* Co15IrPt56 [P-31m], (0001) surface, slab: large: RPBE adsorption energy of H2O by RPBE -0.22 eV, adsorption energy of NH3 by RPBE -0.93 eV, adsorption energy of H2O less that of NH3 by RPBE 0.71 eV